Calculated properties

At the r2SCAN+rVV10 level, AsOCl [P2_12_12_1, no. 19] shows a crystal density of 3.43 g/cm³, a decomposition energy (negative if stable) of -11 meV per atom and a cohesion energy of 3.54 eV atom⁻¹.
At the r2SCAN+U level, Pb2MnTeO6 [R3, no. 146] shows a crystal density of 8.57 g/cm³ and a decomposition energy (negative if stable) of 9 meV per atom. In the lab, Pb2MnTeO6 (cubic, Fm-3m) shows a density of 8.643 g/cm³ (single crystal, X-ray density).
At the r²SCAN level, zinc-blende GaAs [F-43m, no. 216] shows a crystal density of 5.28 g/cm³, a decomposition energy (negative if stable) of -454 meV per atom and a cohesion energy of 3.31 eV atom⁻¹. In the lab, GaAs (F-43m) shows a density of 5307 kg/m³ (cubic, single crystal) and a cohesive energy of 155 kcal/mol (zincblende).
According to r²SCAN, Li3Be3As2P [P4/nmm, no. 129] has a crystal density of 3.02 g/cm³, a decomposition energy (negative if stable) of 4 meV per atom and a cohesion energy of 3.41 eV atom⁻¹.
According to r2SCAN+rVV10, Nb3TeI3Cl4 [P3m1, no. 156] has a crystal density of 4.96 g/cm³, a decomposition energy (negative if stable) of 84 meV per atom and a cohesion energy of 4.04 eV atom⁻¹.
According to r²SCAN, the lanthanum iron nitride La2FeN2 [I4/mmm, no. 139] has a crystal density of 6.82 g/cm³, a decomposition energy (negative if stable) of 26 meV per atom, a cohesion energy of 5.62 eV atom⁻¹ and a D(E_F) of 0.22 per eV per atom.
According to r2SCAN+rVV10, SbAsO4 [P-1] has a crystal density of 5.01 g/cm³ and a cohesion energy of 4.27 eV atom⁻¹.
At the r²SCAN level, CuGeP2 [Pmc2_1, no. 26] shows a crystal density of 4.44 g/cm³, a cohesion energy of 3.71 eV atom⁻¹ and a D(E_F) of 0.377 per eV per atom.
According to r2SCAN+rVV10, BaY3(O2)F9 [P-6m2, no. 187] has a crystal density of 4.30 g/cm³, a decomposition energy (negative if stable) of 153 meV per atom and a cohesion energy of 5.90 eV atom⁻¹.
At the r2SCAN+rVV10 level, GeTe [P213] shows a crystal density of 6.08 g/cm³ and a cohesion energy of 3.31 eV atom⁻¹. Experimentally, GeTe (R3m) has a density of 6.19 g/cm³ (298 K) and a cohesive energy of 589 kJ/mol (heats of formation).
At the r²SCAN level, Rb2KAg9Au6 [P6/mmm] shows a crystal density of 9.82 g/cm³, a decomposition energy (negative if stable) of 48 meV per atom, a cohesion energy of 2.83 eV atom⁻¹ and a D(E_F) of 0.22 per eV per atom.
At the r2SCAN+rVV10 level, Cu2ZnGeTe4 [I-42m, no. 121] shows a crystal density of 6.01 g/cm³, a decomposition energy (negative if stable) of 14 meV per atom, a cohesion energy of 3.21 eV atom⁻¹ and a D(E_F) of 0.04 per eV per atom. As measured, it has a density of 6.067 g/cm³ (stannite, 300 K, X-ray).
According to r2SCAN+D4, TeSe [P3_221, no. 154] has a crystal density of 5.54 g/cm³ and a decomposition energy (negative if stable) of 0 meV per atom.
According to r2SCAN+U, beta-LiGaO2 has a crystal density of 4.21 g/cm³. When it is measured, the density is 4.187 g/cm³ (orthorhombic, point group mm2, single crystal).
At the r²SCAN level, BaMg2Si2O7 [Pnma, no. 62] shows a crystal density of 3.68 g/cm³, a decomposition energy (negative if stable) of 32 meV per atom and a cohesion energy of 6.01 eV atom⁻¹.
At the r²SCAN level, the zinc platinum oxide Zn2PtO4 [P2/c, no. 13] shows a crystal density of 8.30 g/cm³, a decomposition energy (negative if stable) of 7 meV per atom and a cohesion energy of 4.08 eV atom⁻¹.
At the r²SCAN level, RhBO3 [Cmcm, no. 63] shows a crystal density of 5.68 g/cm³, a decomposition energy (negative if stable) of 75 meV per atom and a cohesion energy of 5.71 eV atom⁻¹.
At the PBEsol level, Hf5Ir3B [P63/mcm] shows a crystal density of 16.20 g/cm³, a decomposition energy (negative if stable) of 138 meV per atom and a D(E_F) of 0.95 per eV per atom.
According to rev-vdW-DF2, CaZnOSe [R3m, no. 160] has a crystal density of 4.43 g/cm³ and a decomposition energy (negative if stable) of 46 meV per atom.
According to r²SCAN, the Hf-Ir compound HfIr2 [Fm-3m, no. 225] has a crystal density of 16.48 g/cm³, a cohesion energy of 7.12 eV atom⁻¹ and a D(E_F) of 0.49 per eV per atom.
At the r²SCAN level, AuAlTe2 [I-42d] shows a crystal density of 6.64 g/cm³, a decomposition energy (negative if stable) of 40 meV per atom and a cohesion energy of 3.23 eV atom⁻¹.
According to r²SCAN, the Cu-In compound Cu3In7 [Im-3m, no. 229] has a crystal density of 7.90 g/cm³, a decomposition energy (negative if stable) of 66 meV per atom, a cohesion energy of 2.85 eV atom⁻¹ and a D(E_F) of 0.37 per eV per atom.
At the r2SCAN+rVV10 level, the thallium mercury selenide Tl2HgSe2 [I4/mmm, no. 139] shows a crystal density of 7.84 g/cm³, a decomposition energy (negative if stable) of 128 meV per atom and a cohesion energy of 2.39 eV atom⁻¹.
At the r²SCAN level, LaGaGeO5 [C2/c] shows a crystal density of 6.02 g/cm³, a decomposition energy (negative if stable) of 20 meV per atom and a cohesion energy of 5.67 eV atom⁻¹.
At the r²SCAN level, Rb3Y2ScSe3S3 [Cm, no. 8] shows a crystal density of 4.01 g/cm³, a decomposition energy (negative if stable) of 14 meV per atom and a cohesion energy of 4.61 eV atom⁻¹.
At the r²SCAN level, BeGaBO4 [I-4, no. 82] shows a crystal density of 4.16 g/cm³ and a cohesion energy of 5.96 eV atom⁻¹.
According to r2SCAN+rVV10, NaB12N12(N3) [Amm2, no. 38] has a crystal density of 2.20 g/cm³ and a cohesion energy of 6.50 eV atom⁻¹.
At the r2SCAN+rVV10 level, BeSO4 [I-4, no. 82] shows a crystal density of 2.58 g/cm³, a decomposition energy (negative if stable) of -174 meV per atom and a cohesion energy of 5.08 eV atom⁻¹. As measured, BeSO4 (I-4) has a density of 2.443 g/cm³ (tetragonal, 298 K).
According to r2SCAN+U, the copper technetium oxide CuTcO4 [Cmcm, no. 63] has a crystal density of 4.65 g/cm³ and a decomposition energy (negative if stable) of -14 meV per atom.
At the r²SCAN level, the Li-Pb compound Li7Pb2 [P-3m1, no. 164] shows a crystal density of 4.63 g/cm³, a decomposition energy (negative if stable) of -7 meV per atom, a cohesion energy of 2.23 eV atom⁻¹ and a D(E_F) of 0.22 per eV per atom. Experimentally, Li7Pb2 (hexagonal, P321) has a density of 4.53 g/cm³ (helium displacement densitometer).
According to r²SCAN, IrSbTe [P2_13, no. 198] has a crystal density of 10.95 g/cm³, a decomposition energy (negative if stable) of -89 meV per atom and a cohesion energy of 4.45 eV atom⁻¹. In the lab, it shows a density of 11.2 g/cm³ (pyrite type, 298 K, ordered, X-ray density).
According to r²SCAN, the lutetium thallium carbide Lu2TlC [R-3m, no. 166] has a crystal density of 11.24 g/cm³, a decomposition energy (negative if stable) of -19 meV per atom, a cohesion energy of 5.16 eV atom⁻¹ and a D(E_F) of 0.38 per eV per atom.